DFT results

- zinc nickel cyanide(102) surface (space group P4₂/mcm), N (out of CN) termination above C (out of CN) and CN: r2SCAN outward relaxation of surface N atoms relative to the slab center -1.77 Å